First-principles data

| Compound | Case | Theory | Remark | Surface stress along the cell's 5.04 Å edge (positive if tensile) [N/m] | Surface stress perpendicular to the cell's 5.04 Å edge (positive if tensile) [N/m] | Magnitude of the shear surface stress along the cell's 5.04 Å edge [N/m] |
|---|---|---|---|---|---|---|
| a free-standing (110) film of 12 cation layers cut from polar orthorhombic (Pca21) HfO2 | polar axis c, bare | r²SCAN+rVV10 | not checked against measurements | -2.64 | 0.86 | 0.02 |